DFT results

## Zr5NbSi4 (space group P4/m)
PET-OMAD-S (machine-learned potential) results
compression modulus: 129 GPa

## KZnN3O6 (space group R3)
BEEF-vdW results
volume: 13.3 Å³ per atom

## CoPdNi3 (space group Imm2)
EAM (force field) results
remark: without LO-TO splitting
top zone-centre optical mode: 284 cm^-1

## PtPd2Au (space group P4/mmm), (001)-plane biaxial strain: +2%
rMS-RPBEl results
volume: 15.5 Å³ per atom

## FeCo2Ni9 (space group P4/mmm), at a pressure of 4 GPa
r2SCAN meta-GGA results
average DOS within approximately ±0.4 eV of the Fermi level: 0.947 states/eV per atom
spin polarization near EF: -71.03 %
maximum atom-resolved spin moment: 3.169 Bohr magnetons
orbital contribution to the magnetic moment of the most magnetic element: 0.052 Bohr magnetons

## CaAl2 (space group R-3m)
r2SCAN meta-GGA results
average DOS within approximately ±0.2 eV of the Fermi level: 0.388 states/eV per atom

## Hf3NbO8 (space group Cmmm), -2% uniaxial strain along [001]
PBEsol+DMFT results
largest local d moment surviving at long times in the paramagnet: 0.935 Bohr magnetons
largest instantaneous d-electron local moment: 1.482 Bohr magnetons

## Lu4Sc2CoO12 (space group P1)
DFT (PBEsol) results
average DOS within approximately ±0.4 eV of the Fermi level: 0.550 states/eV per atom
spin polarization near EF: -45.38 %
maximum atom-resolved spin moment: 1.450 Bohr magnetons